Computed values

PtS (P42/mmc), +1.5% biaxial strain in the (001) plane by r²SCAN → theoretical electronic band gap 0.7 eV [experimental value: unstrained PtS (P42/mmc): optical gap = 0.8 eV (300 K, direct)]
orthorhombic cobalt monoboride (Pnma), +0.75% isotropic strain within the (100) plane by LDA → theoretical electronic band gap 0.0 eV [experimental value: unstrained CoB (Pnma): band gap = 0 eV (a metal, no gap)]
β-magnesium orthosilicate by r2SCANh → theoretical electronic band gap 6.5 eV [experimental value: Mg2SiO4 (forsterite, Pnma): band gap = 7.8 eV]
layered lithium niobite, +1.5% strain applied along the [1-100] axis by PBEsol → theoretical electronic band gap 1.5 eV